DFT results

At the DFT-PBE level, ordered Hg0.5Mg0.25Zn0.25Se0.5Te0.5 (space group #25) (2 + 2 superlattice) shows an average distance from Mg to its 4 nearest neighbors of 2.701 Å.

According to DFT-r2SCAN, ordered InMg0.5Zn0.5SiN3 (space group #1) (2 + 2 superlattice) has an average distance from Mg to its 4 nearest neighbors of 2.079 Å.